DFT results

When Lu4C3 [I-43d] (carriers: electrons) is calculated with DFT-HSE06, the smallest HSE06 direct gap between the first and second conduction bands near the band edge (up to 5 eV) is 0.00 eV and the limited conduction-band DOS effective mass from HSE06 is 0.69 mₑ. We ran DFT-HSE06 on Ba2Sn [P63/mmc] and found that its calculated density is 5.16 g/cm³ and its decomposition energy (negative if stable) is 47 meV/atom. We ran r²SCAN with the coupling to phonons on Sc2NbC3 [Immm] (spin-orbit: if heavy) and found that its Sommerfeld constant from r2SCAN with any spin-orbit coupling correction included is 7.52 mJ/(mol K²). When a (111)-oriented DyPaNi$_{2}$B$_{8}$ surface [I4/mmm] (no spin) is calculated with DFT-r2SCAN, the work function Φ is 4.1 eV. When LiMnF3 [R3c] is calculated with r²SCAN+U, the modulus of elasticity in shear is 32 GPa and the modulus of elasticity in tension is 82 GPa. When Pt4Zn3Ga [Pmmm] (spin-orbit: if heavy) is calculated with the Boltzmann equation for a metal (r²SCAN, scaled by Ziman's formula, with PBEsol's spin-orbit correction), the phonon-limited resistivity at 77 K from the Ziman formula (r2SCAN, including any spin-orbit correction) is 1.21 μΩ·cm. We ran Boltzmann equation in the hybrid HSE06 on Tl2CuAsO4 [P21/c] (temperature: 300) (remark: relaxed again to a c axis 12% longer than its try's) and found that its mode-averaged phonon linewidth normalized by frequency at 300 K with the HSE06 hybrid functional is 19.5 %. When LiAlSiS$_{4}$ [Pc] is calculated with DFT-r2SCAN, the calculated density is 2.13 g/cm³, the decomposition energy (negative if stable) is 19 meV/atom and the cohesive energy of the solid is 4.24 eV/atom.